cubic CoRuAl2 (space group #225) by isotropic Eliashberg theory in PBEsol => superconducting critical temperature Tc from the isotropic Eliashberg equations 0.0 K
epsilon-Ti2N (space group #136) by isotropic Eliashberg theory in PBEsol => superconducting critical temperature Tc from the isotropic Eliashberg equations 0.0 K